Simulation summary

DFT (r2SCAN) predicts that ZrCu7In5 [Imm2] has an ω_p of 4.41 eV, a √⟨v_F²⟩ of 6.34 ×10⁵ m/s, a λ × ρ_0 of 17.0 ×10⁻¹⁶ Ω m², a plasma frequency along the direction where it is lowest of 3.97 eV, a largest principal value of ω_p of 5.04 eV and a ρ_0λ along the best axis of 13.4 ×10⁻¹⁶ Ω m².

hybrid DFT (HSE06) predicts that SrNi3Rh4O12 [Im-3] has a computed band gap E_g of 0.00 eV.

hybrid DFT (HSE06) gives RbNpCl4 [C2/c] a computed E_g (direct) of 1.53 eV.

r2SCAN+rVV10 gives Tm3Sb [P4_2/n] (remark: metallic, and in good metals electrons carry most of the heat) a B/G ratio of 1.86, a speed of sound (longitudinal) of 3.47 km/s, a transverse wave speed c_T of 1.94 km/s, an average speed of sound of 2.16 km/s, a Θ_D of 213 K and a minimum lattice contribution to the thermal conductivity of 0.45 W/m·K.